Calculated properties

PBEsol ΔSCF on r2SCAN geometries gives tellurium on the arsenic site next to silicon on the aluminum site in zinc-blende AlAs (charge 0, atom: Al with 3 As at 2.44 to 2.45 Å and 1 Te at 2.64 Å, 2.6 Å from the defect) (remark: such values missed their lab check, which had only other elements; one k-point can split like atoms by about 0.3 eV) an Al 2p BE shift vs. pristine crystal of 0.12 eV.

r2SCAN ΔSCF predicts that fluorine on the oxygen site next to aluminum on the germanium site in rutile GeO$_2$ (charge 0, atom: Al with 5 O at 1.82 to 1.90 Å and 1 F at 1.94 Å, part of the defect) (remark: such values missed their lab check, which had only other elements) has an Al 2p core-level binding energy shift relative to substitutional Al on the Ge site in charge state -1 of 0.74 eV, an Al 2p initial-state CLS vs. Al_Ge (q = -1) of 0.70 eV and a final-state contribution to the Al 2p core-level shift relative to Al on the Ge site in charge state -1 of 0.04 eV.

r2SCAN ΔSCF gives a nitrogen vacancy next to aluminum on the boron site in h-BN in P6$_3$/mmc (at the measured lattice, charge +1, atom: Al with 3 N at 1.77 to 2.14 Å, part of the defect) (remark: such values missed their lab check, which had only other elements) an Al 2p core-level binding energy shift relative to substitutional Al on the B site in charge state 0 of 1.84 eV, an Al 2p initial-state CLS vs. Al_B (q = 0) of 2.14 eV and a final-state contribution to the Al 2p core-level shift relative to Al on the B site in charge state 0 of -0.30 eV.

HSE06 ΔSCF predicts that an Al atom (bonded to 4 N at 1.84 to 2.21 Å; 2.7 Å from the defect's centre; 0.8 Å into the Al0.25Ga0.75N from the interface at the Ga face (0001) of GaN) at an N vacancy (charge +3; 3.5 Å into the Al0.25Ga0.75N from the interface at the Ga face (0001) of GaN) in a stack of commensurately strained Al$_{0.25}$Ga$_{0.75}$N on (0001) GaN (remark: atoms' shifts narrowly missed their lab check; one small model of the interface; the alloy is an ordered stand-in; the frozen core made Al's shifts 12% off in test molecules) has a ΔE$_B$(Al 2p) with respect to the mean E$_B$ inside the Al$_{0.25}$Ga$_{0.75}$N without the defect of 1.62 eV.